a regular Si-O bond near the interface of SiO2 on the polar faces of 4H-SiC, 0.1 Å into the amorphous SiO2 from interface 1, the Si face, (0001), of 4H-SiC against SiO2, total charge 0, reaction: Si-O + H2 → Si-H + H-O by RPBE + transition-state theory with a kT/h prefactor (remark: one path at one site in one model; not checked against measurements) => common logarithm of the zero-point-corrected back-reaction rate in s⁻¹ at 125 °C 5.1, common logarithm of the zero-point-corrected back-reaction rate in s⁻¹ at 400 °C 8.6
•Si≡O3 defect near the interface of SiO2 on Si-strained Si0.75Ge0.25(110), 4.3 Å into the amorphous SiO2 from interface 2, total charge 0, reaction: Si• + NH3 → Si-NH2 + H by LC-ωPBE + transition-state theory with a kT/h prefactor (remark: one path at one site in one model; the bonds that change differ from those named; an end point may not be fully relaxed; the products have a lower arrangement; not checked against measurements) => common logarithm of the zero-point-corrected back-reaction rate in s⁻¹ at 125 °C 6.0, common logarithm of the zero-point-corrected back-reaction rate in s⁻¹ at 400 °C 9.1
an O vacancy near the interface of amorphous HfO2 on amorphous In3GaZn2O8, 0.1 Å into the amorphous HfO2 from interface 1, total charge +2, reaction: H in the O vacancy + H on a nearby anion → the vacancy + H2 by HISS + transition-state theory with a kT/h prefactor (remark: one path at one site in one model; the products have a lower arrangement; not checked against measurements) => common logarithm of the zero-point-corrected back-reaction rate in s⁻¹ at 125 °C 9.1, common logarithm of the zero-point-corrected back-reaction rate in s⁻¹ at 400 °C 10.9
V_O near the SiO2/Si(001) interface, model 2, 5.0 Å into the amorphous SiO2 from interface 1, total charge +1, reaction: Si-H-Si → Si-Si + H on a nearby anion by r²SCAN + transition-state theory with a kT/h prefactor (remark: one path at one site in one model; the products have a lower arrangement; not checked against measurements) => common logarithm of the zero-point-corrected back-reaction rate in s⁻¹ at 125 °C -0.4, common logarithm of the zero-point-corrected back-reaction rate in s⁻¹ at 400 °C 5.3
N vacancy near the interface of Si3N4 on the polar faces of GaN, 0.8 Å into the GaN from interface 2, the N face, (000-1), of GaN against Si3N4, total charge +1, reaction: the N vacancy + H2 → 2 H on its cations by HSE06 + transition-state theory with a kT/h prefactor (remark: one path at one site in one model; the H2 is bound to the site; not checked against measurements) => common logarithm of the zero-point-corrected back-reaction rate in s⁻¹ at 125 °C -3.5, common logarithm of the zero-point-corrected back-reaction rate in s⁻¹ at 400 °C 3.4
near-interface oxygen vacancy in a-Al2O3/a-InGa3Zn2O8, 2.3 Å into the amorphous InGa3Zn2O8 from interface 2, total charge +1, reaction: H in the O vacancy → the vacancy + H on a nearby anion by HSE06 + transition-state theory with a kT/h prefactor (remark: one path at one site in one model; the products have a lower arrangement; not checked against measurements) => common logarithm of the zero-point-corrected back-reaction rate in s⁻¹ at 125 °C 5.4, common logarithm of the zero-point-corrected back-reaction rate in s⁻¹ at 400 °C 8.7
N dangling bond (backed by three Ga) near the interface of Si3N4 on the polar faces of Al0.25Ga0.75N, 0.9 Å into the Al0.25Ga0.75N from interface 2, the N face, (000-1), of Al0.25Ga0.75N against Si3N4, total charge 0, reaction: N• + H2 → N-H + H by HISS + transition-state theory with a kT/h prefactor (remark: one path at one site in one model; the released atom ends up bonded, not free; not checked against measurements) => common logarithm of the zero-point-corrected back-reaction rate in s⁻¹ at 125 °C -0.4, common logarithm of the zero-point-corrected back-reaction rate in s⁻¹ at 400 °C 5.3
dangling bond on a Ga atom back-bonded to two As and one O, near the interface between Al2O3 and In0.5Ga0.5As(001) terminated by cations, 0.5 Å into the In0.5Ga0.5As from interface 1, the upper cation-terminated (001) face of In0.5Ga0.5As against Al2O3, total charge 0, reaction: Ga-H → bare Ga + H in a nearby bond by HSE06 + transition-state theory with a kT/h prefactor (remark: one path at one site in one model; the bonds that change differ from those named; the products have a lower arrangement; not checked against measurements) => common logarithm of the zero-point-corrected back-reaction rate in s⁻¹ at 125 °C 7.7, common logarithm of the zero-point-corrected back-reaction rate in s⁻¹ at 400 °C 10.1
a regular Si-O bond near the interface of amorphous HfO2 on amorphous SiO2, 1.3 Å into the amorphous SiO2 from interface 1, total charge 0, reaction: Si-O + H2 → Si-H + H-O by r²SCAN+rVV10 + transition-state theory with a kT/h prefactor (remark: one path at one site in one model; the products have a lower arrangement; not checked against measurements) => common logarithm of the zero-point-corrected back-reaction rate in s⁻¹ at 125 °C 2.9, common logarithm of the zero-point-corrected back-reaction rate in s⁻¹ at 400 °C 7.2
a Si dangling bond (backed by three Si) near the interface of Si2N2O on Si(001), 1.0 Å into the Si from interface 2, total charge 0, reaction: Si• + H2 → Si-H + H by r²SCAN+rVV10 + transition-state theory with a kT/h prefactor (remark: one path at one site in one model; the released atom ends up bonded, not free; an end point may not be fully relaxed; the path dips below its end; the same calculation in HSE06 missed its lab check) => common logarithm of the zero-point-corrected back-reaction rate in s⁻¹ at 125 °C 3.7, common logarithm of the zero-point-corrected back-reaction rate in s⁻¹ at 400 °C 7.7
Si dangling bond back-bonded to one Ge, one O and one Si near the interface of HfO2/SiO2 on Si0.5Ge0.5(001) pseudomorphically strained to Si, 0.7 Å into the Si0.5Ge0.5 from interface 1, the upper (001) face of Si0.5Ge0.5 against SiO2, total charge 0, reaction: Si• + H2O → Si-OH + H by HSE06 + transition-state theory with a kT/h prefactor (remark: one path at one site in one model; the released atom ends up bonded, not free; the products have a lower arrangement; not checked against measurements) => common logarithm of the zero-point-corrected back-reaction rate in s⁻¹ at 125 °C 0.9, common logarithm of the zero-point-corrected back-reaction rate in s⁻¹ at 400 °C 6.0
normal O site near the interface of an amorphous Al2O3 film on amorphous In3GaZn2O8, 0.4 Å into the amorphous Al2O3 from interface 1, total charge +1, reaction: O-H → H on another O, sought towards the channel's middle by HISS + transition-state theory with a kT/h prefactor (remark: one path at one site in one model; may include a change elsewhere in the stack; not checked against measurements) => common logarithm of the zero-point-corrected back-reaction rate in s⁻¹ at 125 °C 0.3, common logarithm of the zero-point-corrected back-reaction rate in s⁻¹ at 400 °C 5.7
a Ge dangling bond (backed by three Ge) near the interface of Al2O3 on Ge(001), 0.7 Å into the Ge from interface 1, the upper (001) face of Ge against Al2O3, total charge +1, reaction: among the atoms of Ge-H + H in a bond of the channel, a step that breaks Ge-Ge, Ge-H, Ge-O and Ge-H and forms Ge-Ge, Ge-O and O-H by r²SCAN + transition-state theory with a kT/h prefactor (remark: one path at one site in one model; a more direct path may be much lower; more than one step, with one saddle converged; not checked against measurements) => common logarithm of the zero-point-corrected back-reaction rate in s⁻¹ at 125 °C -7.3, common logarithm of the zero-point-corrected back-reaction rate in s⁻¹ at 400 °C 1.2
a Ga dangling bond (backed by three N) near the interface of SiO2 on the polar faces of Al0.25Ga0.75N, 0.6 Å into the Al0.25Ga0.75N from interface 1, the metal face, (0001), of Al0.25Ga0.75N against SiO2, total charge 0, reaction: Ga• + HCl → Ga-Cl + H by RPBE + transition-state theory with a kT/h prefactor (remark: one path at one site in one model; the released atom ends up bonded, not free; an end point may not be fully relaxed; may include a change elsewhere in the stack; more than one step, with one saddle converged; not checked against measurements) => common logarithm of the zero-point-corrected back-reaction rate in s⁻¹ at 125 °C 3.7, common logarithm of the zero-point-corrected back-reaction rate in s⁻¹ at 400 °C 7.7
normal O site near the interface of an amorphous Al2O3 film on amorphous InGaZnO4, 2.4 Å into the amorphous InGaZnO4 from interface 1, total charge +1, reaction: O-H → H on another O, sought towards the channel's middle by r²SCAN + transition-state theory with a kT/h prefactor (remark: one path at one site in one model; may include a change elsewhere in the stack; an end point may not be fully relaxed; the products have a lower arrangement; not checked against measurements) => common logarithm of the zero-point-corrected back-reaction rate in s⁻¹ at 125 °C 10.3, common logarithm of the zero-point-corrected back-reaction rate in s⁻¹ at 400 °C 11.6
near-interface oxygen vacancy in a-HfO2/a-InGaZnO4, 0.0 Å into the amorphous HfO2 from interface 1, total charge +1, reaction: H in the O vacancy → the vacancy + H on a nearby anion by HSE06 + transition-state theory with a kT/h prefactor (remark: one path at one site in one model; an end point may not be fully relaxed; may include a change elsewhere in the stack; more than one step, with one saddle converged; not checked against measurements) => common logarithm of the zero-point-corrected back-reaction rate in s⁻¹ at 125 °C -2.2, common logarithm of the zero-point-corrected back-reaction rate in s⁻¹ at 400 °C 4.2
dangling bond on an N atom bonded to two Si, near the Si3N4–Si(001) interface, 0.0 Å into the Si from interface 2, total charge +1, reaction: among the atoms of N-H + H in a bond of the channel, a step that breaks Si-H and Si-H and forms Si-Si and N-H by r²SCAN + transition-state theory with a kT/h prefactor (remark: one path at one site in one model; a more direct path may be much lower; the same calculation in HSE06 missed its lab check) => common logarithm of the zero-point-corrected back-reaction rate in s⁻¹ at 125 °C -11.8, common logarithm of the zero-point-corrected back-reaction rate in s⁻¹ at 400 °C -1.5
regular O atom near the interface of amorphous Al2O3 on bixbyite In2O3(001), 0.1 Å into the amorphous Al2O3 from interface 1, total charge +1, reaction: O-H → H on another O, sought towards the channel's middle by HISS + transition-state theory with a kT/h prefactor (remark: one path at one site in one model; not checked against measurements) => common logarithm of the zero-point-corrected back-reaction rate in s⁻¹ at 125 °C 4.5, common logarithm of the zero-point-corrected back-reaction rate in s⁻¹ at 400 °C 8.1
vacant O site near the boundary between HfO2/SiO2 and a Si0.75Ge0.25(001) layer constrained to the in-plane Si lattice constant, 2.6 Å into the amorphous SiO2 from interface 1, the upper (001) face of Si0.75Ge0.25 against SiO2, total charge 0, reaction: among the atoms of Si-Si + H2, a step that breaks H-H and forms Hf-O, Si-H and Si-H by HISS + transition-state theory with a kT/h prefactor (remark: one path at one site in one model; a more direct path may be much lower; not checked against measurements) => common logarithm of the zero-point-corrected back-reaction rate in s⁻¹ at 125 °C -39.5, common logarithm of the zero-point-corrected back-reaction rate in s⁻¹ at 400 °C -17.9
regular Ga-O bond near the interface of amorphous SiO2 on β-Ga2O3(-201), 0.0 Å into the β-Ga2O3 from interface 1, total charge 0, reaction: Ga-O + H2 → Ga-H + H-O by HISS + transition-state theory with a kT/h prefactor (remark: one path at one site in one model; the bonds that change differ from those named; not checked against measurements) => common logarithm of the zero-point-corrected back-reaction rate in s⁻¹ at 125 °C -0.5, common logarithm of the zero-point-corrected back-reaction rate in s⁻¹ at 400 °C 5.2
near-interface oxygen vacancy in a-HfO2/a-InGaZn4O7, 2.7 Å into the amorphous InGaZn4O7 from interface 1, total charge 0, reaction: the O vacancy + H2 → 2 H on its cations by HISS + transition-state theory with a kT/h prefactor (remark: one path at one site in one model; may include a change elsewhere in the stack; not checked against measurements) => common logarithm of the zero-point-corrected back-reaction rate in s⁻¹ at 125 °C -7.1, common logarithm of the zero-point-corrected back-reaction rate in s⁻¹ at 400 °C 1.3
an O vacancy near the interface of amorphous HfO2 on amorphous Al2O3, 0.9 Å into the amorphous Al2O3 from interface 1, total charge +2, reaction: H in the O vacancy + H on a nearby anion → the vacancy + H2 by HISS + transition-state theory with a kT/h prefactor (remark: one path at one site in one model; not checked against measurements) => common logarithm of the zero-point-corrected back-reaction rate in s⁻¹ at 125 °C -16.2, common logarithm of the zero-point-corrected back-reaction rate in s⁻¹ at 400 °C -4.1
normal O site near the interface of an amorphous Al2O3 film on amorphous InGaZn4O7, 3.0 Å into the amorphous Al2O3 from interface 2, total charge +1, reaction: O-H → H on another O, sought towards the channel's middle by HSE06 + transition-state theory with a kT/h prefactor (remark: one path at one site in one model; not checked against measurements) => common logarithm of the zero-point-corrected back-reaction rate in s⁻¹ at 125 °C 2.7, common logarithm of the zero-point-corrected back-reaction rate in s⁻¹ at 400 °C 7.1
trivalent Si center back-bonded to two Si atoms and one O atom near the interface of Si(001)/SiO2/HfO2, 0.5 Å into the Si from interface 4, the lower (001) face of Si against SiO2, total charge +1, reaction: Si-H + H on an anion → bare Si + H2 by r²SCAN + transition-state theory with a kT/h prefactor (remark: one path at one site in one model; the same calculation in HSE06 missed its lab check) => common logarithm of the zero-point-corrected back-reaction rate in s⁻¹ at 125 °C 5.9, common logarithm of the zero-point-corrected back-reaction rate in s⁻¹ at 400 °C 9.0